First-principles data

[HISS] baddeleyite-type hafnium dioxide, N_{O}-Hᵢ pair, O site with Hf coordination number 3 and average bond distance 2.08 Å, supercell moment 1 μB for charge +3, 0 μB for charge +2, metastable atomic arrangement for charge +3 (remark: it has rearranged away from the named sites; one charge is never the lowest (negative U); the pair isn't bound at some charges): mass-weighted atomic displacement between the relaxed +3 and +2 charge states = 2.78 amu^½ Å, max. atomic displacement, +3/+2 = 0.19 Å